When tetragonal Tl2PtSiS4 (I4/mcm) is calculated with r2SCAN+rVV10, the calculated minimum direct band gap is 1.14 eV.

When a tetragonal Nb5GeSb2(100) slab (I4/mcm) is calculated with r2SCAN+rVV10, the E_surf is 1.97 J/m2.

We ran r2SCAN+rVV10 on monoclinic La3YIn4Bi4Sb4 (Pm) and found that its formation energy from the elements is -0.74 eV per atom.

When monoclinic AcGaN2 (P21/c) is calculated with r2SCAN, the average volume per atom is 16.3 Å³ per atom.

We ran r2SCAN+D4 on La(NH2)I2 (Cmcm) and found that its density is 4.49 g/cm^3.

We ran r2SCAN on Sc3Se4 (I4/mmm) and found that its average volume per atom is 22.5 Å³ per atom.

We ran HSE06 on TmAgSn (F-43m) (remark: 4f levels left out) and found that its calculated energy gap is 0.00 eV.

We ran r2SCAN+rVV10 on a tetragonal Mg2Cu2SnGe(110) slab (P-4m2) and found that its work function φ is 4.10 eV.

We ran HSE06 on tetragonal Na6VPS8 (P-4) and found that its average volume per atom is 21.8 Å³ per atom.

When rhombohedral Na2Nd3Te2Se3 (R3m) (wavelength: 633, thickness: 10) is calculated with r2SCAN, from the optical spectrum, the plasma frequency of the conduction electrons is 2.23 eV.

We ran r2SCAN on trigonal CaHfZrN3 (P3m1) and found that its absolute reflectance anisotropy between polarizations at 555 nm is 11 points.

When cubic LaZrN2 (Fd-3m) is calculated with r2SCAN, the absolute reflectance anisotropy between polarizations at 633 nm is 0 points, the mean interband contribution to Im ε between 800 and 2500 nm is 12.7, the volume-normalized absorption cross-section of a small spherical particle in water, averaged over λ = 700–1350 nm is 16.4 μm² per μm³ and the volume-normalized absorption cross-section of a small spherical particle in water, averaged over λ = 400–700 nm is 23.7 μm² per μm³.